Calculated properties

At the harmonic transition-state theory on r2SCAN+rVV10//rev-vdW-DF2 level, the reaction Ir(EtCp)(chd)* + O* → Ir(EtCp)* + cyclo[CH(O)CHCH2CH2CHCH]* on Ir(100) (chd: 1,3-cyclohexadiene) (remark: the same calculation in rev-vdW-DF2 missed its lab check on barriers; the path may rise further; only an estimate, as no saddle converged) shows a log10 of the backward rate constant in site⁻¹ s⁻¹ at 300 °C and unit coverages of -34.0.

At the harmonic transition-state theory on rev-vdW-DF2 level, the decomposition of surface-bound CH₃CH₂I to surface-bound CH₂CH₂I and H on Rh(111) with 3.0 coadsorbed CH₂CHCH₂ per nm² (slab cell with a surface area of 1.01 nm²) (remark: this method missed its lab check on clean surfaces' barriers; the layer rearranges into a higher form than its reference, and a lower one may exist; an adsorbed state may be short-lived) shows a log10 of the backward rate constant in site⁻¹ s⁻¹ at 300 °C and unit coverages of 6.7.